First-principles data

BLYP gives InGa3Al4N8 in P1 (remark: doubtful: it includes the strain energy of another functional's geometry) an energy of mixing from GaAlN2 and InAlN2 in the Cm structure of 15.62 meV/atom.

SevenNet-l3i5+D3(BJ) (machine-learned potential) gives InGaAl2N4 in P1 an energy of mixing from GaAlN2 and InAlN2 in the Cm structure of 14.10 meV/atom.